DFT results

formula, system, theory, remark, high-frequency dielectric constant perpendicular to the c axis, εzz^∞ (z ∥ c)
wurtzite Al0.83Sc0.17N with 16.7% Y on the cation sublattice, "unstressed, disorder represented by a single Al32Sc8Y8N48 quasirandom cell", DFT-LDA, the same calculation in r2SCAN+rVV10 missed its lab check, 5.51, 5.68
"wurtzite AlN with Mg on 12.5% of the cation sites and Zr on 12.5% of the cation sites, with the dopants confined to every second basal plane", "stress-free, Al36Mg6Zr6N48 cell", HSE06 hybrid DFT, the same calculation in r2SCAN+rVV10 missed its lab check, 4.62, 4.75
wurtzite Al0.83Sc0.17N with 16.7% Ga on the cation sublattice, "unstressed, disorder represented by a single Al32Sc8Ga8N48 quasirandom cell", HSE06 hybrid DFT, the same calculation in r2SCAN+rVV10 missed its lab check, 4.60, 4.78
wurtzite GaN with 12.5% Mg and 12.5% Si on the cation sublattice, "unstressed, disorder represented by a single Ga36Mg6Si6N48 quasirandom cell", DFT-LDA, the same calculation in r2SCAN+rVV10 missed its lab check, 5.41, 5.60
wurtzite AlN with 8.33% Zn and 8.33% Ti on the cation sublattice, "(0001) film, -2% biaxial strain, one Al40Zn4Ti4N48 SQS", DFT (PBEsol), the same calculation in r2SCAN+rVV10 missed its lab check, 5.08, 5.59
wurtzite Al0.67Sc0.33N:Ca (6.25% of cation sites) with compensating N vacancies (2.08% of N sites), "unstressed, disorder represented by a single Al29Sc16Ca3N47 quasirandom cell", r2SCAN meta-GGA, the same calculation in r2SCAN+rVV10 missed its lab check, 5.08, 5.28
wurtzite AlN with 12.5% B on the cation sublattice, "unstressed, disorder represented by a single Al42B6N48 quasirandom cell", DFT-LDA, the same calculation in r2SCAN+rVV10 missed its lab check, 4.56, 4.77
wurtzite AlN with 12.5% Sr and 12.5% Sn on the cation sublattice, "unstressed, disorder represented by a single Al36Sr6Sn6N48 quasirandom cell", DFT (PBEsol), the same calculation in r2SCAN+rVV10 missed its lab check, 5.45, 5.65